Computed values

Crystal; Symmetry; System; Method; Remark; Result
heavily doped InSb (F-43m) with 6.25% substitution of In by Mg ([Mg] = 9.0×10²⁰ cm⁻³); -; neutral dopants in a periodic supercell, lattice constants fixed at the undoped r2SCAN+rVV10 values, without SOC; HSE06 on r2SCAN geometries; this method missed its lab check; "rise of the absorption edge (undoped host with as many holes in rigid bands) 0.608 eV; optical effective mass (undoped host with as many holes in rigid bands) 0.393 m_e; unscreened plasma energy (undoped host with as many holes in rigid bands) 1.78 eV"
alpha-quartz silicon(IV) oxide; P3221; S_{O}–Ga_{Si}, charge 0, spin 1/2, about C1 symmetry, nucleus: Ga with 3 O at 1.76 to 1.79 Å and 1 S at 2.34 Å, part of the defect, 2.34 Å from the atom with the most spin; HSE06; -; "quadrupole coupling eQVzz/h of ⁶⁹Ga 55.5 MHz; field-gradient asymmetry η 0.24; net spin on the atom (in its Voronoi cell) -0.005 electrons; net s spin on the atom (in its PAW sphere) -0.002 electrons; net p spin on the atom (in its PAW sphere) -0.006 electrons"
amorphous Al2O3 on amorphous InGaZnO4; -; "O atom (bonded to 3 Al at 1.75 to 2.02 Å; 2.8 Å from the defect's centre; 3.1 Å into the amorphous Al2O3 from the interface) at an O vacancy (charge 0; 2.0 Å into the amorphous Al2O3 from the interface) in a stack"; r2SCAN ΔSCF on HSE06 geometries; "atoms' shifts narrowly missed their lab check; one small model of the interface; includes a wider rearrangement of the stack; not converged with the cell's size"; core-level O 1s binding-energy shift (relative to the mean line inside the amorphous Al2O3 without the defect) 0.04 eV
diamond (carbon); -; N_{C}–Mg_{C}, defect charge +1, total spin 1, approximate point group C3v; DD-PBE0 on HSE06 geometries; "such values missed their lab check; not corrected for spin contamination"; "zero-field splitting D (spin-spin part only) 2150 MHz; size of the zero-field splitting E (spin-spin part only) 0.00 MHz"